Calculated properties

Crystal & Space group & System & Functional & Remark & Nuclear quadrupole coupling constant of ⁴⁵Sc [MHz] & Asymmetry parameter η \\
\hline
baddeleyite (O$_2$Zr) & - & Sc replacing Zr ($\mathrm{Sc_{Zr}}$), charge 0, spin 1/2, about C1 symmetry, nucleus: Sc with 7 O at 2.06 to 2.35 Å, part of the defect, 2.2 Å from the atom with the most spin & hybrid DFT (HSE06) & not checked against measurements; a lower, rearranged state exists & -13.2 & 0.14 \\
wurtzite AlN & P6$_3$mc & Ca replacing Al next to Sc replacing Al ($\mathrm{Ca_{Al}}$–$\mathrm{Sc_{Al}}$), charge +1, spin 1, about Cs symmetry, nucleus: Sc with 4 N at 2.02 to 2.08 Å, part of the defect, 4.7 Å from the atom with the most spin & hybrid DFT (HSE06) & not checked against measurements & -12.8 & 0.55 \\